Computed values

1. BaCdOTe in Cmcm: rev-vdW-DF2 electron band mass 0.15 m0
2. ordered Sn₀.₂₅Ge₀.₇₅O₂ in Immm, -1.2% [010] uniaxial strain: PBE+D3 electron band mass 0.20 m0
3. Mg2Zn3O5 in Imm2: PBEsol electron band mass 0.24 m0
4. LuO₇ScSi₂ in C2/c: LDA electron band mass 2.59 m0
5. rocksalt ClLi in Fm3̄m, +1% biaxial strain parallel to (001): PBE electron band mass 0.46 m0
6. ordered In₀.₇₅Ga₀.₂₅Se₀.₆₂₅S₀.₃₇₅ in Pm, -2.4% biaxial strain in (001), no Poisson relaxation: PBE+D3(BJ) electron band mass 0.13 m0
7. Ge₂O₅Y₂ in P3̄m1: rVV10 electron band mass 0.41 m0
8. ordered Sc₀.₅Al₀.₅N in R3̄m, +3% [112̄0] uniaxial strain: AM05 (remark: doubtful) electron band mass 0.36 m0